First-principles data

| crystal | symmetry | case | functional | remark | result |
|---|---|---|---|---|---|
| MgTaPtAu | P4mm | SL with (m, n) = (3, 3) | PBEsol | - | near-Fermi-level density of states (DOS, window half-width ≈ 0.4 eV) 0.472 states/eV per atom |
| TaNbN2 | Pmm2 | 1 + 1 superlattice | HSE06 | - | near-Fermi-level density of states (DOS, window half-width ≈ 0.4 eV) 0.088 states/eV per atom |
| HfZrCS | P-6m2 | - | WC | - | near-Fermi-level density of states (DOS, window half-width ≈ 0.4 eV) 0.225 states/eV per atom |
| FeNiCo6Al4 | Pmmm | 1 + 1 superlattice | r²SCAN | - | near-Fermi-level density of states (DOS, window half-width ≈ 0.4 eV) 0.448 states/eV per atom; electron spin polarization in an energy window around EF -25.65 %; largest local spin magnetic moment μ_spin 2.960 μ_B |
| Ti₄CO₂N | P4/mmm | SL with (m, n) = (2, 2) | rMS-RPBEl | - | near-Fermi-level density of states (DOS, window half-width ≈ 0.4 eV) 0.501 states/eV per atom |
| HfTaTeSSe₂ | Pm | SL with (m, n) = (1, 1) | LDA | - | near-Fermi-level density of states (DOS, window half-width ≈ 0.4 eV) 0.456 states/eV per atom |
| NbCu₂ | Fd-3m | - | r²SCAN | doubtful: a missing or small moment may come from starting with too little spin, or none | near-Fermi-level density of states (DOS, window half-width ≈ 0.4 eV) 1.328 states/eV per atom; largest local spin magnetic moment μ_spin 0.000 μ_B |
| AgAuIn₂ | P2₁/c | SL with (m, n) = (2, 2) | HSE06 | - | near-Fermi-level density of states (DOS, window half-width ≈ 0.4 eV) 0.293 states/eV per atom |
| HfSnTe₄ | P3m1 | SL with (m, n) = (2, 2) | HSE06 | - | near-Fermi-level density of states (DOS, window half-width ≈ 0.4 eV) 0.216 states/eV per atom |
| Ru₂Ni₄Al₂C | P4/mmm | - | LDA | - | near-Fermi-level density of states (DOS, window half-width ≈ 0.4 eV) 0.783 states/eV per atom |
| LaAuAlGa₂ | Imm2 | - | r2SCAN+SOC | - | near-Fermi-level density of states (DOS, window half-width ≈ 0.4 eV) 0.258 states/eV per atom |
| Zr₃Ti₃CN₂ | P31m | SL with (m, n) = (1, 1) | HLE17 | - | near-Fermi-level density of states (DOS, window half-width ≈ 0.4 eV) 0.735 states/eV per atom; electron spin polarization in an energy window around EF -15.98 %; largest local spin magnetic moment μ_spin 0.626 μ_B |